Task: estimate the PBE0-1/3 result for Cs2LiRhF6 (P-3m1).
Answer: calculated band gap 6.77 eV

Q: What does DFT-HSE06 give for Ti$_2$CrN$_3$ (I4/mmm, tetragonal) (-2.25% biaxial strain parallel to (001), zero out-of-plane strain)?
A: The calculated band gap is 0.00 eV.

Task: estimate the evGW@r²SCAN result for PtSeO$_4$ (Cmcm, orthorhombic) (at p = 5 GPa).
Answer: calculated band gap 1.84 eV

Q: What does DFT-HSE06 give for a free-standing 2D crystal of ZrSnSSe$_3$ (uniaxial strain ε$_{yy}$ = +1%, y in-plane and ⊥ shortest lattice vector)?
A: The calculated band gap is 0.74 eV.